charge-compensated Ga-doped tetragonal Hf₀.₅Zr₀.₅O₂ (P42/nmc) with Ga on 6.25% of cation sites and vacancies on 1.56% of O sites, in-plane lattice fixed to the polar phase's (111) plane at -1% biaxial strain, most stable orientation of this phase, one Hf₁₅Zr₁₅Ga₂O₆₃ special quasirandom structure
functional: r2SCAN+rVV10
remark: the tetragonal cell is distorted, and is tetragonal only on average
effective coordination number of Ga: 4.1
mean bond length of Ga: 1.897 Å
effective coordination number of Hf: 6.4
mean bond length of Hf: 2.124 Å
effective coordination number of Zr: 6.5
mean bond length of Zr: 2.144 Å

nitrogen transfer to the surface (CHC(CH)N* → CHCCH* + N*) on Si-terminated CoSi₂(111) with an initial Si adatom density of 16.1 nm⁻², 1.12 nm² surface supercell
functional: r2SCAN+rVV10//rev-vdW-DF2
remark: not checked against measurements; the surface itself rearranges; the products may have a lower form, or attract
reaction energy (each species adsorbed separately): -0.28 eV

wurtzite ZnO with Sc on 4.17% of the cation sites and compensating vacancies on 2.08% of the cation sites, stress-free, one quasi-random Zn45Sc2O48 cell, uniform polarization reversal through the layered hexagonal structure
functional: r2SCAN
remark: not checked against measurements
switching barrier: 88.6 meV per formula unit
energy of the reversed state relative to the start, with the dopants left in place: -0.3 meV per formula unit

Sn-doped InAs (F-43m, 6.25% of In sites substituted, 1.1×10²¹ cm⁻³), non-SOC calculation, ordered array of charge-neutral dopants, undoped r2SCAN+rVV10 cell parameters
functional: LAK on r2SCAN geometries
remark: not checked against measurements
number of free electrons per dopant: 1

Mo adatom on a free-standing 1T-PtS₂ monolayer containing a single top-layer S vacancy
functional: rev-vdW-DF2 on r2SCAN+rVV10 geometries
remark: the same calculation in r2SCAN+rVV10 missed its lab check
energy relative to the free atom (at the transition state for passing through): -2.87 eV
energy relative to an adatom on the pristine sheet (at the transition state for passing through): -0.09 eV

amorphous In-Ga-Zn oxide (In:Ga:Zn = 3:1:2), In atom (bonded to 6 O at 2.07 to 2.49 Å), defect-free, quenched sample 3
functional: HSE06 on r2SCAN geometries
remark: such values missed their lab check, which had only other elements; a learned potential made the glass
quadrupole coupling C_Q of ¹¹⁵In: 295 MHz

gas-phase electron-impact dissociative ionization e + TaCl₅(OH₂) → TaCl₄(OH₂)⁺ + Cl + 2e
functional: PBE0-D3(BJ)//ωB97X-D3(BJ)
remark: not checked against measurements
thermochemical threshold energy at 0 K: 10.44 eV

Si(100)-(2×1), with one H on each dimer atom, etch step (*Si)2(*SiH)SiH + H2O(g) → (*Si)2SiH(OH) + *SiH2 (H2O breaking the Si-Si dimer bond), 1.18 nm² cell
functional: HSE06-D3(BJ)//r2SCAN+rVV10
remark: not checked against measurements
adsorption energy before reaction (negative if bound): -0.23 eV
reaction energy (from the separated reactants to the product): -0.67 eV
reaction energy (from the separated reactants to the product, at the best site found): -0.72 eV

amorphous oxide of In and Ga in the atomic ratio 1:1, Ga atom (bonded to 4 O; 3.48 Å from the defect) at an O vacancy (charge 0; the missing O was bonded to 3 In; nearest metals In at 1.7 Å, In at 1.9 Å, In at 2.6 Å, Ga at 3.4 Å and Ga at 3.5 Å)
functional: HSE06 on r2SCAN geometries
remark: such values missed their lab check; a learned potential made the glass
quadrupole coupling C_Q of ⁷¹Ga: 25.6 MHz

Ru(0001) whose terrace holds 4.0 Cl atoms per nm², etch step *RuCl3 + *Cl → RuCl4(g) (the Ru is an adatom, and takes Cl from the terrace), surface unit cell of 1.01 nm²
functional: RPBE//r2SCAN+rVV10
remark: not checked against measurements; a structure isn't fully relaxed; its electronic state is in doubt; the open-shell product is less sure
reaction energy (to the separated products): 3.26 eV

hydroxylated rutile SnO2(110), with 4.7 terminal OH and 4.7 bridging OH per nm², after replacing 4.7 OH per nm² by F, reaction OH(surface) + HF(g) → F(surface) + H2O(g), surface unit cell of 1.29 nm²
functional: rev-vdW-DF2//r2SCAN+rVV10
remark: not checked against measurements; sensitive to the slab's thickness
mean reaction energy (from zero up to this coverage): -0.19 eV
mean reaction energy (from 2.3 per nm² up to this coverage): -0.18 eV

alpha-quartz silicon dioxide (P3₂21), Si-site Hg (HgSi), spin magnetic moments of 0 and 1 μB in charge states 0 and -1, respectively, metastable in charge state -1
functional: HSE06
remark: a lower electronic state was found; such energies were too low in their lab check
vertical photoionization energy (electron release from charge -1): 6.71 eV
vertical emission energy if radiative (hole capture at charge -1): 1.12 eV

alpha-Ga2O3 (R-3c), interstitial W
functional: DD-RSH-CAM
remark: a lower state may be missing; an unsure finite-size correction; this method missed its lab check on levels
emission width at 300 K (electron capture at charge +6): 0.76 eV

aqueous cleavage of the Al-O bond of Al(OH)2(H2O)-OAl(OH)2(H2O) (a cluster model of Al2O3) by oxalic acid, 3 extra explicit H2O, [etchant] = 1 M, incoming ligand coordinates to the metal first
functional: r2SCAN-D4/SMD//B3LYP-D4
remark: this method missed its lab check; includes the metal's uptake of water; the metal may hold too few waters; forms with a further bridge, which can be much lower, were left out
Gibbs energy of the reactant complex relative to the separated reactants (25 °C): -18.2 kJ/mol
Gibbs energy of the first transition state relative to the separated reactants (Al-O forms and 2 H transfers, 25 °C): -11.1 kJ/mol
Gibbs energy of the first intermediate relative to the separated reactants (with the bond whole and a new group other than water on the metal, 25 °C): -50.5 kJ/mol
Gibbs energy of the second intermediate relative to the separated reactants (with the bond whole and a new group other than water on the metal, 25 °C): -111.3 kJ/mol
Gibbs energy of the third transition state relative to the separated reactants (Al-O breaks, 25 °C): -38.8 kJ/mol
Gibbs energy of the product complex relative to the separated reactants (25 °C): -74.1 kJ/mol

gaseous SiF3Cl⁻, doublet, anion of: chlorotrifluorosilane
functional: ωB97X-D3(BJ)
Hirshfeld charge on the Si atom: 0.24 e
least positive Hirshfeld charge on one F atom: -0.30 e
most positive Hirshfeld charge on one F atom: -0.26 e
Hirshfeld charge on the Cl atom: -0.41 e
Hirshfeld spin population on the Si atom: 0.63
lowest Hirshfeld spin population on one F atom: 0.03

hcp cadmium metal
functional: PBEsol + Boltzmann transport with electron-phonon scattering
remark: the same calculation in r2SCAN missed its lab check on Hall coefficients for a constant mean free path
ordinary weak-field Hall coefficient at 295 K (negative if electron-like) (field along a): 0.548 ×10⁻¹⁰ m³/C
ordinary weak-field Hall coefficient at 295 K (negative if electron-like) (field along c): 1.88 ×10⁻¹⁰ m³/C
ordinary weak-field Hall coefficient at 295 K (negative if electron-like) (averaged over directions): 0.991 ×10⁻¹⁰ m³/C
phonon-limited Hall mobility at 295 K (from the means over directions): 13 cm²/(V s)

α-Al2O3 (R-3c), Mo on Al's site, neutral, 3 unpaired electrons, 1e20 defects/cm³, averaged over directions
functional: r2SCAN + T-matrix and Boltzmann transport
remark: this method missed its lab check; leaves out scattering by the defect's spin or reorientation
reduction of the lattice thermal conductivity at 300 K: 23 %
added thermal resistivity at 300 K: 7.5 m K/kW

monoclinic Al₇BN₈ (Cm), Na interstitial (Naᵢ), ordered alloy
functional: HSE06
remark: a lower state may be missing; the carriers may be the host's own; a further charge may be stable; this method missed its lab check
highest stable charge: 1 e
lowest stable charge: 0.00 e

TaSi₂(101̄2) slab with one Cu atom substituted at the Ta site 0.8 Å below its Si-terminated surface
functional: rev-vdW-DF2
remark: this method missed its lab check on pure metals
substitution energy (Cu taken from solid Cu, Ta returned to solid Ta): 1.62 eV
segregation energy (from the like site 4.2 Å deep, negative if this site is favored): -1.70 eV

cubic boron phosphide (F4̄3m), interstitial Frank partial, Burgers vector 1/3⟨111⟩, line along ⟨110⟩, fault plane (111), core structure: 5/7 ring, with every atom fourfold, dipole array with cores 16 Å apart
functional: dielectric-dependent r2SCAN hybrid on r2SCAN geometries
remark: the same calculation in HSE06 missed its lab check; the cell has little or no gap, so it may not be converged; an electronic state is unsure
highest filled level above the bulk valence band (over both cores, with a bulk gap of 2.0 eV): 0.50 eV
lowest empty level above the bulk valence band (over both cores, with a bulk gap of 2.0 eV): 1.06 eV

amorphous InGaZnO₄ with a low mass density of 4.75 g cm⁻³, H atom (of a hydroxyl; nearest O at 1.009 and 1.58 Å; its O has Ga at 1.85 Å (which has 4 O), In at 2.40 Å (5 O), In at 2.46 Å (5 O)) at interstitial H (charge -1; as a hydroxyl; nearest metals Ga at 2.4 Å, Zn at 2.5 Å, In at 2.5 Å, Zn at 3.0 Å and In at 3.0 Å)
functional: HSE06 on r2SCAN geometries
remark: such values missed their lab check, which had only other elements; a learned potential made the glass; it may ionize in a larger cell; metals trap two of the electrons, and in HSE06 such forms are almost never as stable as charge +1
quadrupole coupling C_Q of ²H: 0.170 MHz
field-gradient asymmetry η: 0.07

monoclinic ZrO₂(1̄11) hydroxylated to 4.5 bridged OH groups/nm², Cl atom (bonded to O and Zr of the surface; accepting an H bond from O) of reacted Cl2 (split into Cl (on Zr) and ClHO (with OH from the slab, on Zr)), adsorbate coverage of 0.75 per nm²
functional: r2SCAN+rVV10
remark: other products may be lower
bond length Cl-O (to the surface): 1.71 Å
bond length Cl-Zr (to the surface): 2.86 Å
hydrogen-bond length from H to its acceptor (accepted from O): 2.55 Å
height above the adsorbate-free surface's top heavy atom: 1.2 Å

wet-etch step in which HCl in water breaks the Ga-O bond of the Ga₂O₃ cluster model GaF₂(H₂O)-OGa(OH)₂(H₂O), 3 extra explicit H2O, [preassociated etchant] = 1 M, via initial coordination of the entering group to the metal
functional: PBE0-D3(BJ)/SMD//B3LYP-D4
remark: this method missed its lab check; the change with temperature is unreliable; the metal has fewer neighbors than in many solids, so may react far more easily than its film; the metal may hold too few waters; ωB97M-V's barriers on metals are below measured ones; forms with a further bridge, which can be much lower, were left out
log10 of the Eyring rate per bond in s⁻¹ (80 °C, 1 mol/L of preassociated etchant): 6.6

polar Pca2₁ phase of HfO₂ with 12.5 cat.% Al and compensating vacancies on 3.12% of O sites, (001) thin film under -2% biaxial strain, one quasirandom Hf₂₈Al₄O₆₂ supercell
functional: r2SCAN+rVV10
remark: not checked against measurements; a more distorted form of the stress-free polar phase is lower
mean static permittivity (at fixed strain): 21.3
static permittivity normal to the film (at fixed strain): 24.7
mean optical permittivity: 4.54
static permittivity along the long axis a (at fixed strain): 17.5
static permittivity along b (at fixed strain): 21.9
static permittivity along the polar axis c (at fixed strain): 24.7